Simulation summary

crystal  method  remark  ω_max(Γ) [cm⁻¹]
rocksalt TiC  r²SCAN  without LO-TO splitting  507